Computed values

CaMg8Cu4 [I4/mmm]
functional: DFT (r2SCAN)
interband ε2 (3 eV): 6.7
interband ε2 (5 eV): 2.4

Li2MgO8P2Ra [P-3, No. 147]
functional: DFT (r2SCAN)
electron effective mass: 0.47 m_e

K2PuI4Br2 [C2/m]
functional: r2SCAN+U
formation energy: -1.52 eV/atom

Rb3FeF6 [Fm-3m]
functional: hybrid DFT (HSE06)
calculated least direct gap: 5.40 eV

AlCa2Y [P4mm, No. 99]
functional: DFT (r2SCAN)
nearest neighbours (Y–Al): 3.10 Å
nearest neighbours (Ca–Al): 3.23 Å
nearest neighbours (Ca–Ca): 3.65 Å

AgS2 [Cc, No. 9]
functional: DFT (r2SCAN)
electron effective mass: 0.54 m_e

In12RhY4 [Im-3m, No. 229]
functional: DFT (r2SCAN)
remark: metallic, and in good metals electrons carry most of the heat
bulk over shear modulus: 1.86
longitudinal sound speed: 4.00 km/s
transverse sound speed: 2.24 km/s
mean sound speed: 2.49 km/s
Debye temperature: 258 K
minimum lattice thermal conductivity: 0.57 W/(m K)

CaLa2NiPt8 [R-3m, No. 166]
functional: DFT (r2SCAN)
states at Fermi level with spin-orbit coupling: 0.60 per eV per atom
cohesive energy with spin-orbit coupling: 5.45 eV/atom

Br6CsRb2Tl3 [C2/m, No. 12]
functional: r2SCAN+rVV10
distance to the next valence band: 0.11 eV

CaOs4Si2 [Cmmm, No. 65]
functional: DFT (r2SCAN)
electrons per atom (filled shells, Os 5d): 7.0
band centre from the Fermi level (filled shells, Os 5d): -3.87 eV
electrons per atom (filled shells, Si 3p): 3.2
band centre from the Fermi level (filled shells, Si 3p): -4.12 eV

Ga3La2Pd2 [C2/m, No. 12]
functional: DFT (r2SCAN)
reflectance (450 nm): 53 %
reflectance (550 nm): 57 %
reflectance (633 nm): 60 %
reflectance (650 nm): 61 %

C7NbSc12 [R-3, No. 148]
functional: DFT (r2SCAN)
formation energy: -0.58 eV/atom